Task: estimate the r²SCAN result for Ag on the Al site at the Σ3 (111)[1-10] symmetric tilt grain boundary of CsCl-type NiAl (solute concentration per unit boundary area: 7.04 nm⁻²).
Answer: shortest Ag-Ni distance 2.65 Å, shortest Ag-Al distance 2.93 Å, Bader charge of the Ag solute -0.29 e and expansion normal to the boundary, relative to the clean one 0.13 Å